Computed values

[RPBE] Hf [P63/mmc], under [2-1-10] uniaxial tensile stress (remark: not checked against measurements): nominal tensile strain at the stress maximum = 6.8 %
[optB88-vdW] SnO [P4/nmm], litharge structure, in tension along [001], other stresses relaxed (remark: not checked against measurements): nominal tensile strain at the stress maximum = 17.5 %
[r2SCAN] Pd2Al3 [P-3m1], D513 structure, in tension along [2-1-10], other stresses relaxed (remark: not checked against measurements; in r2SCAN an instability sets in before the peak): nominal tensile strain at the stress maximum = 20 %